{"compound": "MgRh3B", "space_group": "Pm-3m", "method": "RPA on RPBE's orbitals, for r2SCAN+rVV10's lowest face", "RPA surface energy [J/m²]": 2.23}
{"compound": "HfZrC2", "space_group": "R-3m, rhombohedral", "method": "RPA on RPBE's orbitals, for r2SCAN's lowest face", "RPA surface energy [J/m²]": 2.07}
{"compound": "AlB2-type ScB2", "space_group": "P6/mmm, hexagonal", "method": "RPA on RPBE's orbitals, for r2SCAN's lowest face", "RPA surface energy [J/m²]": 2.60}
{"compound": "Li2PtAl2", "space_group": "R-3m, rhombohedral", "method": "RPA on RPBE's orbitals, for r2SCAN's lowest face", "RPA surface energy [J/m²]": 0.87}